Crystal & System & Method & Remark & Result \\
\hline
bond cleavage in adsorbed SiHN(C(CH$_3$)(NCH(CH$_3$)$_2$))(CH(CH$_3$)$_2$) yielding the adsorbates iPr-amd and SiH on silicon-terminated CoSi$_2$(111) & iPr-amd: N,N'-diisopropylacetamidinate & harmonic transition-state theory on RPBE//rev-vdW-DF2 & - & log10 k$_{fwd}$ (s⁻¹) at 200 °C 5.1; log10 k$_{fwd}$ (s⁻¹) at 300 °C 6.5; log10 k$_{fwd}$ (s⁻¹) at 400 °C 7.5; log10 of the reverse reaction rate per site in s⁻¹ at unit coverages and 300 °C 8.0 \\
the reaction RhCl(CO)2* + AlCl3* → AlCl4* + Rh(CO)2* on Al/Rh-terminated RhAl(110) & - & harmonic transition-state theory on r2SCAN+rVV10//rev-vdW-DF2 & the same calculation in rev-vdW-DF2 missed its lab check on barriers; a lower path, on which other bonds change too, may exist; only an estimate, as no saddle converged & log10(k$_f$/s⁻¹) at 200 °C, per site at unit coverages 10.2; log10(k$_f$/s⁻¹) at 300 °C, per site at unit coverages 10.8; log10(k$_f$/s⁻¹) at 400 °C, per site at unit coverages 11.2; log10 of the reverse reaction rate per site in s⁻¹ at unit coverages and 300 °C 7.7 \\
reaction Al(N(CH3)2)(Me-amd)* → Al(Me-amd)* + N(CH3)2* on Al-terminated θ-CuAl2(001) & Me-amd: N,N'-dimethylacetamidinate & harmonic transition-state theory on RPBE//rev-vdW-DF2 & - & log10 k$_{fwd}$ (s⁻¹) at 200 °C 7.0; log10 k$_{fwd}$ (s⁻¹) at 300 °C 8.1; log10 k$_{fwd}$ (s⁻¹) at 400 °C 8.9; log10 of the reverse reaction rate per site in s⁻¹ at unit coverages and 300 °C 8.3 \\
OBO(ads) → BO(ads) + O(ads) on the Ir(111) surface & - & harmonic transition-state theory on rev-vdW-DF2 & this method missed its lab check on barriers & log10 k$_{fwd}$ (s⁻¹) at 200 °C -3.1; log10 k$_{fwd}$ (s⁻¹) at 300 °C -0.3; log10 k$_{fwd}$ (s⁻¹) at 400 °C 1.6; log10 of the reverse reaction rate per site in s⁻¹ at unit coverages and 300 °C 4.1 \\
*CH$_4$ → *CH$_3$ + *H on the Al/Ir-terminated IrAl(110) facet & - & harmonic transition-state theory on r2SCAN+rVV10//rev-vdW-DF2 & the same calculation in rev-vdW-DF2 missed its lab check on barriers & log10 k$_{fwd}$ (s⁻¹) at 200 °C 6.0; log10 k$_{fwd}$ (s⁻¹) at 300 °C 6.8; log10 k$_{fwd}$ (s⁻¹) at 400 °C 7.4; log10 of the reverse reaction rate per site in s⁻¹ at unit coverages and 300 °C 6.0; log10 of the reactive sticking coefficient at 300 °C -4.7 \\
AlF$_2$(ads) → AlF(ads) + F(ads) on the Mo(111) surface & - & harmonic transition-state theory on RPBE//rev-vdW-DF2 & - & log10 k$_{fwd}$ (s⁻¹) at 200 °C 8.5; log10 k$_{fwd}$ (s⁻¹) at 300 °C 9.4; log10 k$_{fwd}$ (s⁻¹) at 400 °C 10.0; log10 of the reverse reaction rate per site in s⁻¹ at unit coverages and 300 °C 10.9 \\
MoO(NH$_3$)Cl* dissociation to MoO(NH$_3$)* and Cl* on the Mo/N termination of β-Mo$_2$N(001) & - & harmonic transition-state theory on RPBE//rev-vdW-DF2 & - & log10 k$_{fwd}$ (s⁻¹) at 200 °C 5.8; log10 k$_{fwd}$ (s⁻¹) at 300 °C 7.1; log10 k$_{fwd}$ (s⁻¹) at 400 °C 8.0; log10 of the reverse reaction rate per site in s⁻¹ at unit coverages and 300 °C 12.1 \\
reaction Ti(CH3)2Cp2* → Ti(CH3)Cp2* + CH3* on Si-terminated C54-TiSi2(111) & - & harmonic transition-state theory on optB88-vdW//rev-vdW-DF2 & the same calculation in rev-vdW-DF2 missed its lab check on barriers; the barrier may be too low, as DFT didn't follow the whole path & log10 k$_{fwd}$ (s⁻¹) at 200 °C 10.4; log10 k$_{fwd}$ (s⁻¹) at 300 °C 10.7; log10 k$_{fwd}$ (s⁻¹) at 400 °C 11.0; log10 of the reverse reaction rate per site in s⁻¹ at unit coverages and 300 °C 4.8; log10 of the reactive sticking coefficient at 300 °C -0.3 \\
Al(C$_2$H$_5$)$_2$Br_ad → Al(C$_2$H$_5$)$_2$_ad + Br_ad on Al-terminated γ-TiAl (110) & - & harmonic transition-state theory on RPBE//rev-vdW-DF2 & a reactant or product has no intact minimum; further bonds break past the saddle & log10 k$_{fwd}$ (s⁻¹) at 200 °C 11.0; log10 k$_{fwd}$ (s⁻¹) at 300 °C 11.3; log10 k$_{fwd}$ (s⁻¹) at 400 °C 11.5; log10 of the reactive sticking coefficient at 300 °C -3.3 \\
RuOF$_4$(ads) → RuOF$_3$(ads) + F(ads) on the Ru(0001) surface & - & harmonic transition-state theory on r2SCAN+rVV10//rev-vdW-DF2 & the same calculation in rev-vdW-DF2 missed its lab check on barriers & log10 k$_{fwd}$ (s⁻¹) at 200 °C 10.1; log10 k$_{fwd}$ (s⁻¹) at 300 °C 10.7; log10 k$_{fwd}$ (s⁻¹) at 400 °C 11.1; log10 of the reverse reaction rate per site in s⁻¹ at unit coverages and 300 °C 5.9; log10 of the reactive sticking coefficient at 300 °C 0.0 \\
the reaction SiCl3I* → SiCl3* + I* on Co/Si-terminated CoSi(100) & - & harmonic transition-state theory on RPBE//rev-vdW-DF2 & the reactant is unbound in this method, so this means little & log10 k$_{fwd}$ (s⁻¹) at 200 °C 10.7; log10 k$_{fwd}$ (s⁻¹) at 300 °C 11.1; log10 k$_{fwd}$ (s⁻¹) at 400 °C 11.3 \\
reaction Al(MeCp)I2* → AlI2* + (MeCp)* on Al/Sc-terminated Al3Sc(111) & - & harmonic transition-state theory on rev-vdW-DF2 & this method missed its lab check on barriers & log10 k$_{fwd}$ (s⁻¹) at 200 °C 10.2; log10 k$_{fwd}$ (s⁻¹) at 300 °C 10.6; log10 k$_{fwd}$ (s⁻¹) at 400 °C 10.9; log10 of the reverse reaction rate per site in s⁻¹ at unit coverages and 300 °C 7.7; log10 of the reactive sticking coefficient at 300 °C 0.0 \\
ALD surface step Ni(CH$_3$CH(CH$_2$)NC(CH$_3$)NCH(CH$_3$)CH$_3$)* → Ni* + CH$_3$CH(CH$_2$)NC(CH$_3$)NCH(CH$_3$)CH$_3$* on the Al/Ni-terminated NiAl(110) slab & - & harmonic transition-state theory on RPBE//rev-vdW-DF2 & the saddle has no imaginary mode on a rigid slab & log10 k$_{fwd}$ (s⁻¹) at 200 °C 4.8; log10 k$_{fwd}$ (s⁻¹) at 300 °C 6.1; log10 k$_{fwd}$ (s⁻¹) at 400 °C 7.1; log10 of the reverse reaction rate per site in s⁻¹ at unit coverages and 300 °C 8.9 \\
the reaction MoI4* + H* → MoI3* + HI* on Si-terminated Mo3Si(110) & - & harmonic transition-state theory on r2SCAN+rVV10//rev-vdW-DF2 & the same calculation in rev-vdW-DF2 missed its lab check on barriers; the barrier may be too low, as DFT didn't follow the whole path & log10(k$_f$/s⁻¹) at 200 °C, per site at unit coverages -2.8; log10(k$_f$/s⁻¹) at 300 °C, per site at unit coverages 0.3; log10(k$_f$/s⁻¹) at 400 °C, per site at unit coverages 2.5; log10 of the reverse reaction rate per site in s⁻¹ at unit coverages and 300 °C 0.3 \\
CH$_3$CHNHCH$_3$(ads) → CH$_3$CNHCH$_3$(ads) + H(ads) on the Rh(111) surface & - & harmonic transition-state theory on r2SCAN+rVV10//rev-vdW-DF2 & the same calculation in rev-vdW-DF2 missed its lab check on barriers; the slab's lower magnetic state isn't used & log10 k$_{fwd}$ (s⁻¹) at 200 °C 9.4; log10 k$_{fwd}$ (s⁻¹) at 300 °C 10.0; log10 k$_{fwd}$ (s⁻¹) at 400 °C 10.4; log10 of the reverse reaction rate per site in s⁻¹ at unit coverages and 300 °C 6.6 \\
CH$_3$C(CH$_2$)N(ads) → CH$_3$C(CH)N(ads) + H(ads) on the W(110) surface & - & harmonic transition-state theory on RPBE//rev-vdW-DF2 & - & log10 k$_{fwd}$ (s⁻¹) at 200 °C 10.2; log10 k$_{fwd}$ (s⁻¹) at 300 °C 10.7; log10 k$_{fwd}$ (s⁻¹) at 400 °C 11.1; log10 of the reverse reaction rate per site in s⁻¹ at unit coverages and 300 °C 5.0 \\
reaction CoO(tmeda)* → Co(tmeda)* + O* on Co(0001) & tmeda: tetramethylethylenediamine & harmonic transition-state theory on rev-vdW-DF2 & this method missed its lab check on barriers & log10 k$_{fwd}$ (s⁻¹) at 200 °C 11.6; log10 k$_{fwd}$ (s⁻¹) at 300 °C 11.7; log10 k$_{fwd}$ (s⁻¹) at 400 °C 11.9; log10 of the reverse reaction rate per site in s⁻¹ at unit coverages and 300 °C 10.9 \\
elementary step *CH$_3$C(O)$_2$CHC(CH$_3$)O → *acac + *O over Cu(111) & acac: acetylacetonate & harmonic transition-state theory on r2SCAN+rVV10//rev-vdW-DF2 & the same calculation in rev-vdW-DF2 missed its lab check on barriers & log10 k$_{fwd}$ (s⁻¹) at 200 °C 10.2; log10 k$_{fwd}$ (s⁻¹) at 300 °C 10.8; log10 k$_{fwd}$ (s⁻¹) at 400 °C 11.2; log10 of the reverse reaction rate per site in s⁻¹ at unit coverages and 300 °C 6.6 \\
surface reaction TaCl$_2$_ads + H_ads → TaCl_ads + HCl_ads on Al-terminated Al$_3$Ta(110) & - & harmonic transition-state theory on optB88-vdW//rev-vdW-DF2 & the same calculation in rev-vdW-DF2 missed its lab check on barriers; only an estimate, as no saddle converged & log10(k$_f$/s⁻¹) at 200 °C, per site at unit coverages -7.7; log10(k$_f$/s⁻¹) at 300 °C, per site at unit coverages -3.9; log10(k$_f$/s⁻¹) at 400 °C, per site at unit coverages -1.2; log10 of the reverse reaction rate per site in s⁻¹ at unit coverages and 300 °C 10.4 \\
the reaction Al(CH3)F2* → AlF2* + CH3* on Al-terminated Al3Ti(110) & - & harmonic transition-state theory on optB88-vdW//rev-vdW-DF2 & the same calculation in rev-vdW-DF2 missed its lab check on barriers & log10 k$_{fwd}$ (s⁻¹) at 200 °C 6.9; log10 k$_{fwd}$ (s⁻¹) at 300 °C 7.8; log10 k$_{fwd}$ (s⁻¹) at 400 °C 8.5; log10 of the reverse reaction rate per site in s⁻¹ at unit coverages and 300 °C 12.2; log10 of the reactive sticking coefficient at 300 °C 0.0 \\
conversion of Ta(CH$_3$)$_2$* + H* to Ta(CH$_3$)* + CH$_4$* on the N termination of ε-TaN(10-11) & - & harmonic transition-state theory on rev-vdW-DF2 & this method missed its lab check on barriers; the saddle is only one stage's, and another may be higher; DFT didn't follow the whole path & log10(k$_f$/s⁻¹) at 200 °C, per site at unit coverages -6.0; log10(k$_f$/s⁻¹) at 300 °C, per site at unit coverages -2.5; log10(k$_f$/s⁻¹) at 400 °C, per site at unit coverages -0.1; log10 of the reverse reaction rate per site in s⁻¹ at unit coverages and 300 °C 4.7 \\
reaction of adsorbed Ti(NH)Cl to give adsorbed Ti(HCl)N on a slab of TiN(100) terminated by N/Ti & - & harmonic transition-state theory on r2SCAN+rVV10//rev-vdW-DF2 & the same calculation in rev-vdW-DF2 missed its lab check on barriers; probably too high; no saddle, and the path may rise further; a reactant or product has no intact minimum & log10 k$_{fwd}$ (s⁻¹) at 200 °C -19.3; log10 k$_{fwd}$ (s⁻¹) at 300 °C -13.4; log10 k$_{fwd}$ (s⁻¹) at 400 °C -9.3 \\
the reaction CH3OH* → CH3O* + H* on Al/Co-terminated CoAl(110) & - & harmonic transition-state theory on RPBE//rev-vdW-DF2 & - & log10 k$_{fwd}$ (s⁻¹) at 200 °C 7.7; log10 k$_{fwd}$ (s⁻¹) at 300 °C 8.6; log10 k$_{fwd}$ (s⁻¹) at 400 °C 9.2; log10 of the reverse reaction rate per site in s⁻¹ at unit coverages and 300 °C 1.1; log10 of the reactive sticking coefficient at 300 °C -6.6 \\
reaction Nb(N(CH3)2)* → Nb(CH3NCH2)* + H* on Si-terminated NbSi2(10-12) & - & harmonic transition-state theory on r2SCAN+rVV10//rev-vdW-DF2 & the same calculation in rev-vdW-DF2 missed its lab check on barriers; the barrier may be too low, as DFT didn't follow the whole path & log10 k$_{fwd}$ (s⁻¹) at 200 °C 2.3; log10 k$_{fwd}$ (s⁻¹) at 300 °C 4.1; log10 k$_{fwd}$ (s⁻¹) at 400 °C 5.4; log10 of the reverse reaction rate per site in s⁻¹ at unit coverages and 300 °C 5.4 \\
reaction Ni(EtCp)* → Ni(cyclo[C(CHCH3)CHCHCHCH])* + H* on Si-terminated NiSi2(111) & - & harmonic transition-state theory on optB88-vdW//rev-vdW-DF2 & the same calculation in rev-vdW-DF2 missed its lab check on barriers & log10 k$_{fwd}$ (s⁻¹) at 200 °C 5.1; log10 k$_{fwd}$ (s⁻¹) at 300 °C 6.6; log10 k$_{fwd}$ (s⁻¹) at 400 °C 7.7 \\